| formula | symmetry | system | functional | remark | result |
|---|---|---|---|---|---|
| α-cristobalite SiO2(101) surface with 4.9 single silanol groups per nm² | - | loss peak (mostly the O-H stretch of weakly hydrogen-bonded OH bonded to Si) in the infrared difference spectrum (after less before, reacting groups only, field normal to the surface, 20 cm-1 line width) of the step O-HfBr3* + H2O → O-HfBr2(OH)* + HBr (earlier: HfBr4 binds at O-H and loses Br as HBr), cell area 1.6 nm² | r2SCAN+rVV10 | such values missed their lab check in r2SCAN+rVV10; the product may have lower forms | harmonic vibrational wavenumber ν̃ 3757 1/cm |
| GaAs | - | complex of S replacing As and Mg replacing Ga, charge 0, C3v symmetry, local vibrational mode: the highest of 2, shared by the defect's Mg and S | r²SCAN | - | ω_harm 331 1/cm; ω_harm (64-site cell, 1 k-point) 330 1/cm; harmonic frequency with ³⁴S substituted for the defect's ³²S 328 1/cm; harmonic vibrational wavenumber after ²⁴Mg → ²⁶Mg substitution of the defect Mg atom 324 1/cm |
| monoclinic ZrO2 | P2_1/c, No. 14 | complex of N replacing O and Ca replacing Zr, charge +3, at a 3-fold site of O, C1 symmetry, local vibrational mode: the 3rd highest of 3 | HSE06 at r2SCAN's lattice | its lab check passed, but had no case like this; the structure may be metastable in r2SCAN | ω_harm 921 1/cm |
| Mo(110) (clean) | - | band of the symmetric Mo-N stretch of N bonded to two C and two Mo (mixed with the motion of the slab's own bonds; one mode per cell) at the reacting site before the step NMe2* → NMe* + CH3* (earlier: NMe2 is adsorbed alone), cell area 1.1 nm² | GGA-PBEsol | such values missed their lab check in r2SCAN+rVV10 | harmonic vibrational wavenumber ν̃ 319 1/cm |